Computed values

PBEsol on rescaled r2SCAN geometries run on Ru2Al3 (space group I4/mmm), free-standing 0.36 nm thick (101) film, 6 atomic layers, both faces Al-terminated and cut 0.58 Å above the next Al layer, 300 K, current along [1-1-1] (remark: not checked against measurements; partly reconstructed from the ideal cut) finished: ballistic conductance per width (Fermi level shifted by -0.2 eV) = 2.47 G₀/nm, ballistic conductance per width (Fermi level shifted by -0.1 eV) = 1.98 G₀/nm, ballistic conductance per width (Fermi level shifted by +0.1 eV) = 1.51 G₀/nm, ballistic conductance per width (Fermi level shifted by +0.2 eV) = 1.68 G₀/nm
HSE06+D3(BJ) run on interstitial O near the interface of amorphous HfO2 on monolayer WS2, 0.1 Å into the monolayer WS2 from interface 1, bonded to 1 S at charge 0, bonded to 1 H + 1 Hf at charge -2 (remark: one site in one model; the defect moves or rebonds away from this site; this method missed its lab check) finished: effective correlation energy U (charge -1) = -1.78 eV
RPBE-D3//r2SCAN+rVV10 run on hexafluoroacetylacetone (enol) adsorbed on aminated monoclinic HfO2(001), with 3.8 bridging NH2 and 3.8 bridging OH per nm², coverage 0.95 per nm², reacted: split into C5HO2F6 (on Hf) and H (on O), 1 O-H bond opened (remark: not checked against measurements; the surface is metastable, as it has a lower form; other products may be lower) finished: reactive adsorption energy from the gas (negative if exothermic) = -1.14 eV
r2SCAN ΔSCF on r2SCAN+rVV10 geometries run on hydroxyl-terminated wurtzite ZnO(0001) with bridging OH at a surface density of 5.6 nm⁻², surface Zn atom (bonded to 4 O; 1.3 Å below the adsorbate-free surface's top heavy atom; one of 3 alike) beside intact adsorbed SiHCl3, areal coverage of 0.92 per square nanometer (remark: its lab check passed, but had no case like this; the slab has an unscreened polarization field; at best metastable, as a reacted form is lower; a bond of the surface opens) finished: final-state (screening) part of the Zn 2p3/2 shift (relative to the substrate's own line) = 0.21 eV
r2SCAN on r2SCAN+rVV10 geometries run on pristine copper (111) substrate, adsorbed product of the step NMe2* → MeN=CH2* + H* (earlier: NMe2 is adsorbed alone), areal coverage of 1.14 per square nanometer (remark: the product may have lower forms) finished: work function with the adsorbate = 3.59 eV
rev-vdW-DF2 run on the reaction AlHI2* → AlHI* + I* on Al-terminated D023-ZrAl3(110) finished: Al-I distance in the transition state (breaking bond) = 3.06 Å, magnitude of the transition state's imaginary frequency (rigid slab) = 26 cm-1, net Bader charge on the adsorbate in the transition state = -1.22 e, zero-point correction to the forward barrier = 0.00 eV
r2SCAN+rVV10 run on amorphous InGaZnO₄ with a surface OH density of 6.9 nm⁻², band of the antisymmetric C-H stretch of CH3 bonded to Ga (4 modes per cell) at the reacting site before the step O-GaMe2* + H2O → O-GaMe(OH)* + CH4 (earlier: GaMe3 binds at O-H and loses Me as CH4), cell area 1.2 nm² (remark: such values missed their lab check in r2SCAN+rVV10; one small patch, and a learned potential made the glass) finished: harmonic wavenumber of the band's lowest mode = 3092 cm-1, harmonic wavenumber of the band's highest mode = 3107 cm-1
r2SCAN+rVV10 run on SiO₂(101) (α-cristobalite, 4.9 single silanols/nm²), band of the N-N stretch of NH2 bonded to N (one mode per cell) at the reacting site after the step O-MoCl4* + N2H4 → O-MoCl3(NHNH2)* + HCl (earlier: MoCl5 binds at O-H and loses Cl as HCl), cell area 1.6 nm² (remark: not checked against measurements; the product may have lower forms) finished: infrared intensity (per cell, field normal to the surface) = 19 km/mol
r2SCAN on HSE06 geometries run on hexagonal La2O3 (space group P-3m1), Sc on La's site, charge -1, spin 1/2, about Cs symmetry, nucleus: La with 7 O at 2.36 to 2.87 Å, 3.8 Å from the atom with the most spin, mean of 2 alike (remark: the cell is far too small for this state) finished: net spin on the atom (in its Voronoi cell) = 0.062 electrons
r²SCAN run on amorphous In-Ga oxide (In:Ga = 2:1), In atom (bonded to 5 O; 3.51 Å from the defect) at an O vacancy holding one H (charge -1; as H on metal; the missing O was bonded to 2 In and 1 Ga; nearest metals Ga at 1.8 Å, In at 2.0 Å, In at 2.4 Å, In at 3.4 Å and In at 3.5 Å) (remark: such values missed their lab check, which had only other elements; a learned potential made the glass; it may ionize in a larger cell; metals trap two of the electrons, and in HSE06 such forms are almost never as stable as charge +1; includes a lasting rearrangement of the glass) finished: quadrupole coupling C_Q of ¹¹⁵In = 295 MHz, field-gradient asymmetry η = 0.72
RPBE on r2SCAN geometries run on amorphous Ti₃₅Al₁₅N₅₀ with one Ti atom replaced by Si, average over sites (remark: not checked against measurements; a learned potential made the glass; some hops don't start from their lowest state; only 2 sites gave a value; sites were chosen for an easy hop of the host's atom) finished: binding energy to a neighbouring Ti vacancy (positive if they attract) = 0.11 eV, activation energy of the vacancy hop relative to Ti's own (barrier difference less binding) = 0.09 eV
HSE06 ΔSCF on r2SCAN+rVV10 geometries run on clean Cu₂O(111), Si atom (bonded to 3 C and Cl) of intact adsorbed SiMe3Cl, areal coverage of 0.81 per square nanometer (remark: its lab check passed, but had no case like this; another termination may be more stable; the surface is metastable, as it has a lower form; includes a rearrangement of the slab; at best metastable, as a reacted form is lower; less sure, as electrons probably drifted into a level that the hole pulls down) finished: core-level Si 2p3/2 binding energy (from the vacuum level of the adsorbate-free surface, calibrated to one measured line) = 107.07 eV
r²SCAN run on amorphous In-Ga oxide (In:Ga = 3:1), O atom (bonded to 3 In and 1 Ga; 3.33 Å from the defect) at an O vacancy holding one H (charge -1; as H on metal; the missing O was bonded to 4 In; nearest metals In at 2.0 Å, In at 2.3 Å, In at 2.3 Å, In at 2.3 Å and In at 3.6 Å) (remark: such values missed their lab check; a learned potential made the glass; it may ionize in a larger cell; metals trap two of the electrons, and in HSE06 such forms are almost never as stable as charge +1) finished: quadrupole coupling C_Q of ¹⁷O = -1.79 MHz, field-gradient asymmetry η = 0.83
HISS run on interstitial H near the interface of amorphous Al2O3 on monolayer MoS2, 0.4 Å into the monolayer MoS2 from interface 1, bonded to 1 O at charge +1, bonded to 1 S at charge -1, Fermi level at the VBM of monolayer MoS2, against H2 molecules (remark: one site in one model; its depth differs with its charge; not checked against measurements) finished: formation energy (charge +1) = -2.65 eV
r2SCAN+rVV10 run on HCOOH on the bare nickel (111) surface, molecular adsorbate, areal density 1.20 nm⁻² finished: net Bader charge on the adsorbate = -0.06 e, work function change on adsorption = -0.77 eV, magnitude of the adsorbate's Hirshfeld spin moment = 0.01 μB
r2SCAN+rVV10 run on a single Ag adatom on Nb(100) (remark: this method missed its lab check on metal adatoms) finished: adsorption energy from the free atom (negative if bound) = -3.215 eV